Simulation summary

r2SCAN gives BeSe (F-43m) (in shear on (111) along [1-10], other stresses relaxed) a distance between the Be-Se neighbours that the load stretches most (at 0% shear strain) of 2.238 Å, a distance between the Be-Se neighbours that the load stretches most (at 1.4% shear strain) of 2.238 Å, a distance between the Be-Se neighbours that the load stretches most (at 3.5% shear strain) of 2.239 Å, a distance between the Be-Se neighbours that the load stretches most (at 7% shear strain) of 2.244 Å, a distance between the Be-Se neighbours that the load stretches most (at 10.5% shear strain) of 2.251 Å and a distance between the Be-Se neighbours that the load stretches most (at 14% shear strain) of 2.261 Å.
r2SCAN with semicore states gives an O atom (bonded to 3 Ga at 1.87 to 1.91 Å) in gallium zinc oxide (amorphous, 2 Ga per 1 Zn) (undefected host, quenched structure no. 6) (remark: such values missed their lab check; a learned potential made the glass) a quadrupole coupling C_Q of ¹⁷O of 4.97 MHz.
rev-vdW-DF2 gives the band of the torsion of SH2 bonded to Zn (one mode per cell) at the reacting site after the step S-H* + MoO2Cl2 → S-MoO2Cl* + HCl on mixed adlayer of H₂S, SH and H on sphalerite-structure ZnS(110), formed by adsorbing one molecule per top-layer Zn and dissociating a third of the molecules (1.2 nm² supercell) (remark: the product may have lower forms; less sure, as it couples to atoms that were held) a harmonic wavenumber of 315 cm-1.
HSE06 predicts that the Cu interstitial adjacent to a C atom occupying an O lattice site (Cuᵢ–C_O) in alpha-alumina (R3̄c) (charge 0, spin 1/2, about C1 symmetry, nucleus: O with 4 Al at 1.85 to 2.10 Å and 1 Cu at 2.10 Å, 2.1 Å from the atom with the most spin) has an isotropic ¹⁷O hyperfine coupling a of -21.3 MHz, an axial ¹⁷O hyperfine coupling b (A∥ = a + 2b) of -5.89 MHz, a quadrupole coupling eQVzz/h of ¹⁷O of 1.68 MHz, a field-gradient asymmetry η of 0.79, a net spin on the atom (in its Voronoi cell) of 0.030 electrons and a net s spin on the atom (in its PAW sphere) of 0.003 electrons.
RPBE//rev-vdW-DF2 gives the reaction Zr(CH3CH(CH2)CH3)I3* → Zr(CH3C(CH2)CH3)I3* + H* on Al-terminated D023-ZrAl3(110) (remark: this method puts whole depositions too far uphill) a reaction energy (each species adsorbed separately) of 0.20 eV.
RPBE gives ordered Se-for-Cu substitution (1 per 16 Cu sites) in copper (Cu) (Fm3̄m) (neutral Cu₁₅Se cell of space group Im-3m, uniaxial tension along [110], other stress components relaxed) a true tensile stress (at 1% tensile strain) of 0.92 GPa, a true tensile stress (at 2.5% tensile strain) of 2.04 GPa, a true tensile stress (at 5% tensile strain) of 3.16 GPa, a true tensile stress (at 6.2% tensile strain) of 3.49 GPa, a true tensile stress (at 7.5% tensile strain) of 3.60 GPa and a true tensile stress (at 8.1% tensile strain) of 3.62 GPa.
HSE06-D3(BJ)//r2SCAN+rVV10 gives the reaction Mn(C2H5)* + Cl* → Mn vacancy + MnCl(C2H5)(g) at a top Mn atom (originally bonded to 5 Cl) on MnCl₂ surface with (101̄4) orientation (surface unit cell of 1.58 nm²) (remark: not checked against measurements) a desorption energy of the etch product of 2.47 eV.
HSE06 gives a Mg atom occupying a Si lattice site adjacent to a Hf atom occupying a Si lattice site (Mg_Si–Hf_Si) in β-silicon nitride (M_tot = 1 μ_B at q = +1, M_tot = 0 μ_B at q = 0, metastable state at q = 0) (remark: such values missed their lab check) an effective phonon energy (charge +1, along the +1/0 configuration coordinate) of 52 meV, a relaxation energy (charge 0, from the geometry of charge +1) of 0.86 eV, a Huang Rhys factor (charge 0, from the geometry of charge +1) of 12, an effective phonon energy (charge 0, along the +1/0 configuration coordinate) of 64 meV and an emission width at 0 K (electron capture at charge +1) of 0.63 eV.
r2SCAN with a full core hole gives an O atom (neighbours Ga at 1.86 Å (which has 4 O), Ga at 1.87 Å (5 O), Ga at 1.91 Å (4 O); 3.06 Å from the defect) at an O vacancy (charge +2; the missing O was bonded to 2 Ga; nearest metals Ga at 1.9 Å, Ga at 2.7 Å, Ga at 2.8 Å, In at 2.8 Å and Ga at 3.1 Å) in amorphous In-Ga oxide (In:Ga = 1:2) (1 eV broadening, energy scale calibrated to ZnO's measured peak) (remark: such values missed their lab check; a learned potential made the glass) an onset of the O K-edge absorption (where the cross-section reaches 0.25 Mb) of 533.22 eV, a centroid of the O K-edge absorption (over 528 to 548 eV) of 539.04 eV, a peak energy of the O K-edge absorption (1st of 2 peaks) of 534.9 eV and a peak energy of the O K-edge absorption (2nd of 2 peaks) of 538.7 eV.
transition-state theory with Eckart tunneling on r2SCAN-D4//ωB97X-D3(BJ) gives the gas-phase silylation NbH3Cp2 + SiH4 → NbH2(SiH3)Cp2 + H2 (remark: not checked against measurements; a lower saddle may exist) a log10 of the rate constant in cm³ molecule⁻¹ s⁻¹ (100 °C, high-pressure limit) of -40.6, a log10 of the rate constant in cm³ molecule⁻¹ s⁻¹ (200 °C, high-pressure limit) of -34.9, a log10 of the rate constant in cm³ molecule⁻¹ s⁻¹ (300 °C, high-pressure limit) of -31.1 and a log10 of the rate constant in cm³ molecule⁻¹ s⁻¹ (400 °C, high-pressure limit) of -28.4.
PBE0-D3(BJ) on r2SCAN+rVV10 geometries gives the reaction In-O + HBr → In-Br + H-O of one molecule with one In-O bond in amorphous-phase In₂O₃ (attack at the In of one InO6 unit, on a typical 2.23 Å bond whose leaving O is shared by 4 In at 101°, 103° and 114° to it) (remark: a learned potential made the glass; the molecule falls apart with no barrier; the attacked bond doesn't fully break; the gap nearly closes, so one determinant may be unreliable) a theoretical gap of the cell at Γ (in the product) of 2.06 eV.
DD-PBE0 on HSE06 geometries gives an Os atom occupying a Ge lattice site (Os_Ge) in tetragonal germanium dioxide (charge 0, spin 1, about D2h symmetry, nucleus: Ge with 6 O at 1.88 to 1.91 Å, 3.44 Å from the atom with the most spin, mean of 4 alike) a quadrupole coupling eQVzz/h of ⁷³Ge of 15.5 MHz and a net spin on the atom (in its Voronoi cell) of 0.000 electrons.
DD-r2SCAN gives N on O's site next to N on O's site in HfO2 (Pca21) (in its lowest form at each charge) (remark: the supercell may bias an open shell's anisotropy; not checked against measurements) a lowest principal value of the elastic dipole (positive if it expands the crystal) (charge +3, Fermi level at the valence band top) of 10.7 eV, a middle principal value of the elastic dipole (positive if it expands the crystal) (charge +3, Fermi level at the valence band top) of 14.0 eV and a highest principal value of the elastic dipole (positive if it expands the crystal) (charge +3, Fermi level at the valence band top) of 23.7 eV.
LDA on PBEsol geometries predicts that a random distribution of In on the Al sublattice of aluminum (Al) (Fm3̄m) (concentration of 25.0 per 100 host sites) (remark: a cell changed shape, which a film might not allow) has a density of states at the Fermi level of 0.45 states/(eV atom).
rev-vdW-DF2 gives SiCl₂CH₃(ads) → CH₃(ads) + SiCl₂(ads) on mixed-terminated (Si/Ti) Ti₅Si₃(0001) (remark: this method missed its lab check; the program warned about an electronic state) an activation barrier from the adsorbed reactant of 1.71 eV.
PBEsol gives SnS-type Janus monolayer SiGeTe₂ having Si–Te atoms on the top face and Ge–Te atoms on the bottom face (undistorted form, lattice and atoms fully relaxed) (remark: not checked against measurements; the gap closes, so it's sensitive to the k-mesh) an energy relative to the polar form of 22.41 meV per 4-atom cell.
RPBE predicts that a vacant Ta site adjacent to a Zr atom occupying a Ta lattice site (Va_Ta–Zr_Ta) in WC-type tantalum nitride (lowest-energy state along the hop path) (remark: a rival form or path lies close; not checked against measurements) has a relaxation volume of -0.8 Å³.
r2SCAN+rVV10 gives rock salt Al0.67Sc0.33N with P on 2.08% of the anion sites (relaxed lattice parameters and positions (zero stress), one Al₃₂Sc₁₆PN₄₇ SQS, no configurational averaging) a mean Bader charge of Al of 2.52 e, a mean Bader charge of Sc of 1.89 e, a mean Bader charge of N of -2.31 e and a mean Bader charge of P of -2.24 e.
BEEF-vdW on rescaled rev-vdW-DF2 geometries gives atomic fluorine incorporated interstitially just below the Al-terminated (110) facet of Al₃Ti (1.4 fluorine atoms per nm², in the most stable of the sites lying up to 2.15 Å under the surface) (remark: the same calculation in rev-vdW-DF2 missed its lab check on pure metals) an absorption energy (F taken from gaseous HF minus ½ H2, negative if exothermic) of 0.61 eV and an energy relative to F on the surface of 2.13 eV.
rev-vdW-DF2 predicts that MoF₆(ads) on O-precovered Mo(321) with an O areal density of 10.8 × 10^14 cm⁻² (1.11 nm² surface supercell) (remark: this method missed its lab check on clean surfaces; the layer rearranges into a higher form than its reference, and a lower one may exist; it may split as it lands) has an adsorption energy (negative if bound) of -1.62 eV.
PBEsol ΔSCF on r2SCAN+rVV10 geometries gives a surface Ge atom (bonded to 3 Ge, and to N of the adsorbate; 0.7 Å below the adsorbate-free surface's top heavy atom) beside intact adsorbed N2H4 on bare Ge(100) slab with p(2×2) dimer buckling (coverage 0.78 × 10¹⁴ cm⁻²) (remark: a 3p hole stands in for the 3d one) a core-level Ge 3d5/2 binding energy (from the vacuum level of the adsorbate-free surface, calibrated to one measured line) of 34.15 eV and a core-level Ge 3d5/2 binding-energy shift (relative to the substrate's own line) of 0.33 eV.
r2SCAN+rVV10 predicts that a surface O atom (bonded to Ga and In, and to Zr of the adsorbate; 0.4 Å below the adsorbate-free surface's top heavy atom) beside the adsorbed product of the step O-Zr(C5H5)(NMe2)2* + H2O → O-Zr(C5H5)(NMe2)(OH)* + HNMe2 (earlier: ZrCp(NMe2)3 binds at O-H and loses NMe2 as HNMe2) on a-InGaZnO₄ with OH coverage of 6.9 nm⁻² (coverage 0.86 × 10¹⁴ cm⁻²) (remark: one small patch, and a learned potential made the glass; the surface is metastable, as it has a lower form; the product may have lower forms) has a bond length O-Ga of 1.92 Å, a bond length O-In of 2.07 Å and a bond length O-Zr (to the adsorbate) of 2.08 Å.
HSE06 ΔSCF on r2SCAN+rVV10 geometries predicts that an O atom (in C10H24N3O3W; bonded to 2 O) of the adsorbed product of the step O-W(NtBu)2(NMe2)* + O3 → O-W(NtBu)2(NMeCH2-OOOH)* (earlier: W(NtBu)2(NMe2)2 binds at O-H and loses NMe2 as HNMe2) on hydroxylated α-cristobalite SiO₂(101) (single silanols, 4.9 OH/nm²) (coverage 0.61 × 10¹⁴ cm⁻²) (remark: its lab check passed, but had no case like this; the product may have lower forms; less sure, as electrons probably drifted into a level that the hole pulls down) has a core-level O 1s binding energy (from the vacuum level of the adsorbate-free surface, calibrated to one measured line) of 541.03 eV and a core-level O 1s binding-energy shift (relative to the substrate's own line) of 3.08 eV.
PBE0-D3(BJ)//ωB97X-D3(BJ) predicts that the product complex of the gas-phase oxygen transfer Rh(acac)(cod) + N2O → RhO(acac)(cod) + N2 (singlet; acac: acetylacetonate, cod: 1,5-cyclooctadiene) (remark: not checked against measurements; spin-contaminated) has an enthalpy at 298 K relative to the separated reactants of 69.5 kJ/mol.
r2SCAN with HSE06 band edges gives a Rh atom occupying a Li lattice site (Rh_Li) in ferroelectric lithium niobate (remark: such peaks were too low in GaN) an emission peak if radiative (electron capture at charge +3) of 2.52 eV.
HSE06-D3//r2SCAN+rVV10 gives TaCl5 adsorbed on bare GaN(10-10) (coverage 1.01 per nm², intact) (remark: not checked against measurements; partly dissociated, with a bond stretched by over 18%) an adsorption energy (negative if bound) of -4.79 eV.
LDA predicts that polar Pca2₁ HfO₂ containing Gd on 6.25% of cation sites together with compensating O-site vacancies on 1.56% of O sites ((111)-oriented film at -3% epitaxial strain, biaxial, one Hf₃₀Gd₂O₆₃ special quasirandom structure, uniform switching in which polar layers become spacers and vice versa) (remark: not checked against measurements) has a switching barrier of 45.9 meV per formula unit, an energy of the reversed state relative to the start, with the dopants left in place of 21.3 meV per formula unit and a spontaneous polarization (half the charge switched along c) of 56.8 μC/cm².
HSE06 on r2SCAN geometries predicts that an H atom (of a hydroxyl; nearest O at 1.020 and 1.59 Å; its O has In at 2.26 Å (which has 5 O), In at 2.26 Å (6 O), In at 2.30 Å (5 O)) at interstitial H (charge +1; as a hydroxyl; nearest metals In at 2.6 Å, In at 2.6 Å, In at 2.6 Å, In at 2.8 Å and Zn at 2.8 Å) in amorphous In-Zn oxide (In:Zn = 5:1) (remark: such values missed their lab check, which had only other elements; a learned potential made the glass; includes a lasting rearrangement of the glass) has a quadrupole coupling C_Q of ²H of 0.149 MHz and a field-gradient asymmetry η of 0.06.
PBEsol ΔSCF on r2SCAN geometries predicts that a vacant N site adjacent to an Y atom occupying an Al lattice site (Va_N–Y_Al) in aluminum nitride (AlN) (charge +3, atom: N with 3 Al at 1.87 to 1.88 Å and 1 Y at 2.14 Å, 2.1 Å from the defect) (remark: such values missed their lab check) has a core-level N 1s binding-energy shift (relative to the perfect crystal) of 0.86 eV.
r2SCAN+rVV10//rev-vdW-DF2 gives the reaction Ru(C2H5)Cp(CO)2* → Ru(C2H5)(CO)2* + (Cp)* on Ru(0001) precovered with 5.0 C2H5 per nm² (1.59 nm² cell) (remark: the same calculation in rev-vdW-DF2 missed its lab check on clean surfaces' barriers; the layer rearranges into a higher form than its reference, and a lower one may exist; the search may have missed a lower arrangement of the layer; only an estimate, as no saddle converged) an activation barrier from the adsorbed reactant of 2.15 eV and an energy of the transition state relative to the gas-phase reactant of 0.54 eV.
HISS gives an In vacancy near the interface of Al2O3 on As-terminated In0.5Ga0.5As(001) (5.4 Å into the In0.5Ga0.5As from interface 2, the lower As-terminated (001) face of In0.5Ga0.5As against Al2O3, at a site bonded to 4 As) (remark: one site in one model; a metastable level in HSE06; the defect moves or rebonds away from this site; the same calculation in HSE06 missed its lab check) a transition level above valence band of In0.5Ga0.5As (+3/+2) of 0.21 eV, a transition level above valence band of In0.5Ga0.5As (+2/+1) of 0.11 eV and a transition level above valence band of In0.5Ga0.5As (+1/0) of 0.55 eV.
r2SCAN gives tungsten at the Σ9 (114)[11̄0] symmetric tilt grain boundary in fcc iridium (solute on the Ir site 2.9 Å away from the interface plane, boundary area of 1.25 nm² per solute atom) (remark: this method missed its lab check) a segregation energy from a substitutional site in bulk Ir (negative if bound) of 0.01 eV.